Simulation summary

Within DFT-PBEsol, the (100) surface of tetragonal SbTaTi (I4/mmm) (6.0 Å thick film) is found to have an E_vac − EF of 4.31 eV.